- calcium gallium tin hydride (CaGaSnH) (space group P3m1): r²SCAN hole effective mass m$_h$* in the (001) plane 0.12 m_0, hole effective mass along the c axis 0.59 m_0
- BaSr$_7$MnTi$_7$O$_{24}$ (space group R3m): r2SCAN+U electron effective mass in the ab plane 1.7 m_0, effective electron mass in the c direction 1.7 m_0